First-principles data

| crystal | symmetry | case | method | net Bader charge on Ga in the ground state [e] | change in Ga Bader charge relative to the perfect crystal [e] |
|---|---|---|---|---|---|
| beta-Ga$_{2}$O$_{3}$ | C2/m, monoclinic | antimony dopant on a gallium site (SbGa), charge +2, on the Ga site with 6 O at 1.94 to 2.07 Å, atom: Ga with 6 O at 1.90 to 2.18 Å, 3.1 Å from the defect | DFT-r2SCAN | 2.00 | 0.00 |